At the r2SCAN meta-GGA level, elpasolite Cs2NaYF6 (Fm-3m) shows a bulk elastic modulus of 38 GPa.
At the r2SCAN+U level, Ni3Cr10O18 (P-3) shows a bulk elastic modulus of 221 GPa.
At the r2SCAN meta-GGA level, BaSr4In2 (R-3m) shows a bulk elastic modulus of 21 GPa.
At the r2SCAN meta-GGA level, CoRu3Al4 (I4/mmm) shows a bulk elastic modulus of 195 GPa.
At the r2SCAN+U level, CaLa2FeO6 (C2/m) shows a bulk elastic modulus of 133 GPa.
According to r2SCAN meta-GGA, ordered Mg2In2.5Al0.5 (P4/m) has a bulk elastic modulus of 48 GPa.
At the r2SCAN meta-GGA level, BiZrTaO6 (P-31c) shows a bulk elastic modulus of 147 GPa.
At the r2SCAN meta-GGA level, Zr4Os2N (Fd-3m) shows a bulk elastic modulus of 204 GPa.